First-principles data

At the harmonic transition-state theory on r²SCAN+rVV10//rev-vdW-DF2 level, cyclo[C(CH2CH3)CHCH(O)CHCH]* → EtCp* + O* on Ru(10-11) (remark: the same calculation in rev-vdW-DF2 missed its lab check on barriers) shows a 200 °C forward rate constant, log10(k/s⁻¹) of 6.4, a 300 °C forward rate constant, log10(k/s⁻¹) of 7.7, a 400 °C forward rate constant, log10(k/s⁻¹) of 8.6 and a log₁₀(k_−1/s⁻¹), reverse step, per site with θ = 1 for each reacting adsorbate, T = 300 °C of -4.7.
At the harmonic transition-state theory on rev-vdW-DF2 level, the reaction MoO2(acac)2* → MoO(acac)2* + O* on Mo(110) precovered with 3.4 C2H5 per nm² (1.75 nm² cell, acac: acetylacetonate) (remark: this method missed its lab check on clean surfaces' barriers; may be too fast, as any rise to the separated fragments isn't counted) shows a 200 °C forward rate constant, log10(k/s⁻¹) of 5.7, a 300 °C forward rate constant, log10(k/s⁻¹) of 6.9, a 400 °C forward rate constant, log10(k/s⁻¹) of 7.8 and a log10 of the reactive uptake coefficient at 300 °C, excluding site blocking by the layer of 0.0.
According to harmonic transition-state theory on RPBE//rev-vdW-DF2, CH2C(O)CHC(CH2)O(a) → CH2C(O)CHC(CH)O(a) + H(a) on the Rh(111) surface with a preadsorbed iodine density of 3.0 atoms/nm² (A = 1.01 nm²) has a 200 °C forward rate constant, log10(k/s⁻¹) of 5.7, a 300 °C forward rate constant, log10(k/s⁻¹) of 7.2, a 400 °C forward rate constant, log10(k/s⁻¹) of 8.2 and a log₁₀(k_−1/s⁻¹), reverse step, per site with θ = 1 for each reacting adsorbate, T = 300 °C of 6.7.
According to harmonic transition-state theory on r²SCAN+rVV10//rev-vdW-DF2, the dissociation step Al(C5H7O2)* → Al* + C5H7O2* (C5H7O2 = acetylacetonate) on Ir(111) (acac: acetylacetonate) (remark: the same calculation in rev-vdW-DF2 missed its lab check on barriers; DFT didn't follow the whole path) has a 200 °C forward rate constant, log10(k/s⁻¹) of -10.1, a 300 °C forward rate constant, log10(k/s⁻¹) of -6.4, a 400 °C forward rate constant, log10(k/s⁻¹) of -3.8 and a log₁₀(k_−1/s⁻¹), reverse step, per site with θ = 1 for each reacting adsorbate, T = 300 °C of 7.6.